Task: estimate the OFR2 result for ZrTi2Re8Al (P3m1) (remark: doubtful: it includes the strain energy of another functional's geometry).
Answer: energy of mixing from Ti3Re8Al and Zr3Re8Al in the P3m1 structure -3.509 meV/atom